DFT results

- Ag₂CuZr [Pmm2]: r2SCAN bulk modulus K 112 GPa
- Tl2PbPuCl8 [P2/m]: r2SCAN+rVV10 in-plane mh* 1.9 m0, mh* (DOS) 2.2 m0, Nv at 300 K 8.3e+19 cm^-3, energy separation to the next valence band of the same spin 0.06 eV, energy spacing ΔE between the α- and β-spin valence-band tops 0.16 eV
- BaCaMgSe₃ [Cmcm]: r2SCAN+rVV10 me* along a 0.32 m0, electron effective mass me* along the b direction 0.55 m0, electron effective mass along c 0.73 m0
- HgO₈PuTe₂ [C2/m]: r2SCAN+rVV10 shifted to the HSE06 gap static index of refraction (electronic only) 2.08, electronic part of the relative permittivity (εel) 4.31, refractive index at 589 nm 2.14, static electronic birefringence 0.121, 589 nm birefringence 0.121, Abbe number (νd) 22